Simulation summary

Co5F12 (P2/m, #10) | r2SCAN+U | cell volume per atom 12.4 Å^3/atom
NaPb2IO6 (Fm-3m) | HSE06 | computed VBM–CBM gap 4.27 eV
KB3H8 (Cmcm) | DD-r2SCANH | offset of the lowest direct gap above the band gap computed with DD-r²SCANH 0.15 eV
MnSe (P63mc) | r2SCAN+rVV10 | formation energy from the elements -0.90 eV per atom; vs experiment: MnSe (Fm-3m): formation enthalpy -154.9 kJ/mol
La5OsS3Cl (R3m) | r2SCAN | bulk modulus B 55 GPa
Fe2GeO4 (Fd-3m, #227) | r2SCAN+U | computed lowest direct bandgap 1.67 eV; vs experiment: optical gap 2.3 eV (spinel, single crystal, approximate, optical absorption edge)
chalcopyrite LiInSe2 (I-42d) | HSE06 | cell volume per atom 26.3 Å^3/atom
CuAlTe2 (P-4m2) | r2SCAN+rVV10 | D_calc 5.31 g/cm^3 | energy relative to competing phases 8 meV per atom | crystal binding energy relative to isolated atoms 3.61 eV per atom; vs experiment: CuAlTe2 (chalcopyrite, I-42d): density 5.5 g/cm³